AgSn2Sb3 (Cc)
functional: r2SCAN+rVV10
remark: metallic, and in good metals electrons carry most of the heat
B/G ratio: 2.64
longitudinal sound velocity: 3.47 km/s
speed of sound (transverse waves): 1.74 km/s
average speed of sound: 1.96 km/s
θD: 180 K
minimum lattice thermal conductivity κ_min: 0.37 W m⁻¹ K⁻¹

Zr3NiPd3As4 (#6)
functional: DFT-r2SCAN
remark: metallic, and in good metals electrons carry most of the heat
B/G ratio: 2.32
longitudinal sound velocity: 5.15 km/s
speed of sound (transverse waves): 2.69 km/s
average speed of sound: 3.01 km/s
θD: 344 K
minimum lattice thermal conductivity κ_min: 0.86 W m⁻¹ K⁻¹

MgZn2Al6 (#12)
functional: DFT-r2SCAN
remark: metallic, and in good metals electrons carry most of the heat
B/G ratio: 2.65
longitudinal sound velocity: 5.82 km/s
speed of sound (transverse waves): 2.91 km/s
average speed of sound: 3.27 km/s
θD: 384 K
minimum lattice thermal conductivity κ_min: 1.0 W m⁻¹ K⁻¹

ZrVPt6 (#123)
functional: DFT-r2SCAN
remark: metallic, and in good metals electrons carry most of the heat
B/G ratio: 2.27
longitudinal sound velocity: 4.70 km/s
speed of sound (transverse waves): 2.48 km/s
average speed of sound: 2.77 km/s
θD: 330 K
minimum lattice thermal conductivity κ_min: 0.86 W m⁻¹ K⁻¹

BaCa2SbP (P4mm)
functional: r2SCAN+rVV10
B/G ratio: 2.48
longitudinal sound velocity: 3.71 km/s
speed of sound (transverse waves): 1.90 km/s
average speed of sound: 2.13 km/s
θD: 189 K
minimum lattice thermal conductivity κ_min: 0.37 W m⁻¹ K⁻¹

Ti4N3 (#12)
functional: DFT-r2SCAN
remark: metallic, and in good metals electrons carry most of the heat
B/G ratio: 1.63
longitudinal sound velocity: 9.15 km/s
speed of sound (transverse waves): 5.31 km/s
average speed of sound: 5.90 km/s
θD: 796 K
minimum lattice thermal conductivity κ_min: 2.3 W m⁻¹ K⁻¹

Nb2Co3Zn (#194)
functional: DFT-r2SCAN
remark: metallic, and in good metals electrons carry most of the heat
B/G ratio: 2.70
longitudinal sound velocity: 5.59 km/s
speed of sound (transverse waves): 2.78 km/s
average speed of sound: 3.12 km/s
θD: 389 K
minimum lattice thermal conductivity κ_min: 1.1 W m⁻¹ K⁻¹

Mg2Ag3Al2 (#12)
functional: DFT-r2SCAN
remark: metallic, and in good metals electrons carry most of the heat
B/G ratio: 2.64
longitudinal sound velocity: 4.49 km/s
speed of sound (transverse waves): 2.25 km/s
average speed of sound: 2.52 km/s
θD: 290 K
minimum lattice thermal conductivity κ_min: 0.74 W m⁻¹ K⁻¹

Ca6Ag5Sb (#71)
functional: DFT-r2SCAN
remark: metallic, and in good metals electrons carry most of the heat
B/G ratio: 1.90
longitudinal sound velocity: 3.81 km/s
speed of sound (transverse waves): 2.12 km/s
average speed of sound: 2.36 km/s
θD: 238 K
minimum lattice thermal conductivity κ_min: 0.51 W m⁻¹ K⁻¹

NbV4Mo3 (#47)
functional: DFT-r2SCAN
remark: metallic, and in good metals electrons carry most of the heat
B/G ratio: 6.00
longitudinal sound velocity: 5.67 km/s
speed of sound (transverse waves): 2.10 km/s
average speed of sound: 2.38 km/s
θD: 290 K
minimum lattice thermal conductivity κ_min: 0.92 W m⁻¹ K⁻¹

Ba2Ag3Ga5 (P-4m2)
functional: DFT-r2SCAN
remark: metallic, and in good metals electrons carry most of the heat
B/G ratio: 2.97
longitudinal sound velocity: 3.42 km/s
speed of sound (transverse waves): 1.65 km/s
average speed of sound: 1.85 km/s
θD: 193 K
minimum lattice thermal conductivity κ_min: 0.46 W m⁻¹ K⁻¹

LaYRhZn (#216)
functional: DFT-r2SCAN
remark: metallic, and in good metals electrons carry most of the heat
B/G ratio: 3.41
longitudinal sound velocity: 3.88 km/s
speed of sound (transverse waves): 1.78 km/s
average speed of sound: 2.01 km/s
θD: 211 K
minimum lattice thermal conductivity κ_min: 0.51 W m⁻¹ K⁻¹

W2Ir2PtB5 (#44)
functional: DFT-r2SCAN
remark: metallic, and in good metals electrons carry most of the heat
B/G ratio: 1.88
longitudinal sound velocity: 5.83 km/s
speed of sound (transverse waves): 3.25 km/s
average speed of sound: 3.62 km/s
θD: 488 K
minimum lattice thermal conductivity κ_min: 1.4 W m⁻¹ K⁻¹

Mg2CoNb2O8 (#15)
functional: r2SCAN+U
B/G ratio: 2.27
longitudinal sound velocity: 7.08 km/s
speed of sound (transverse waves): 3.73 km/s
average speed of sound: 4.17 km/s
θD: 557 K
minimum lattice thermal conductivity κ_min: 1.6 W m⁻¹ K⁻¹

Sr2CoReO6 (P21/c)
functional: r2SCAN+U
B/G ratio: 2.56
longitudinal sound velocity: 5.70 km/s
speed of sound (transverse waves): 2.89 km/s
average speed of sound: 3.24 km/s
θD: 417 K
minimum lattice thermal conductivity κ_min: 1.2 W m⁻¹ K⁻¹

ScAlCO (#186)
functional: DFT-r2SCAN
B/G ratio: 1.45
longitudinal sound velocity: 9.97 km/s
speed of sound (transverse waves): 5.98 km/s
average speed of sound: 6.62 km/s
θD: 870 K
minimum lattice thermal conductivity κ_min: 2.4 W m⁻¹ K⁻¹